1. WTi3O8 (Immm): HSE12s highest spin moment of any atom 0.739 Bohr magnetons
2. NiRhF6 (R-3), (10-10) surface, 4.3 Å film: HSE12s highest spin moment of any atom 1.830 Bohr magnetons
3. Ta2VO6 (P42/mnm): PBEsol (remark: not the ground state; doubtful: the moment doesn't fit the electron count, so bands are partly filled on this k-mesh) highest spin moment of any atom 1.940 Bohr magnetons
4. LaGd2Al3F18 (Immm): HSE06 highest spin moment of any atom 6.839 Bohr magnetons
5. sodium manganese trichloride (R-3): HLE17 highest spin moment of any atom 4.631 Bohr magnetons
6. Cr2Si2O7 (C2/m): PBEsol+U (remark: not the ground state) highest spin moment of any atom 2.893 Bohr magnetons
7. Al2MnWO8 (Cmmm): r2SCAN highest spin moment of any atom 2.592 Bohr magnetons
8. Sr2GdO4 (Pbam), (1 0 0) surface, 6.1 Å film: HSE06 highest spin moment of any atom 6.828 Bohr magnetons
9. LiSrCrF6 (P312), neutral H interstitial (H_i), 27-atom cell: r2SCAN (remark: doubtful: two programs disagree under PBEsol) highest spin moment of any atom 3.693 Bohr magnetons
10. pseudobrookite-type aluminium titanate, substitutional Ru on the Ti site (Ru_Ti), 16.7% Ru: HSE06 (remark: doubtful: two programs disagree under PBEsol) highest spin moment of any atom 1.287 Bohr magnetons
11. ilmenite-type nickel titanium oxide: PBEsol+U (remark: not the ground state) highest spin moment of any atom 1.787 Bohr magnetons; vs measured: ordered moment = 2.3 μB (for Ni, neutron diffraction)
12. VSnSe4 (P2/m): HSE06+D3(BJ) highest spin moment of any atom 1.393 Bohr magnetons
13. MgMn2Cl6 (C2/m): r2SCAN+rVV10 (remark: not the ground state) highest spin moment of any atom 4.566 Bohr magnetons
14. SrLaPSe (R3m), neutral vacant P site (Va_P), 28-atom cell: PBEsol (remark: doubtful) highest spin moment of any atom 0.017 Bohr magnetons
15. Ru2Ni2Cu3 (R3m), (11-20) surface, 3.9 Å film: HISS (remark: doubtful) highest spin moment of any atom 1.853 Bohr magnetons
16. NiTeO4 (Imma): PBEsol (remark: not the ground state) highest spin moment of any atom 1.528 Bohr magnetons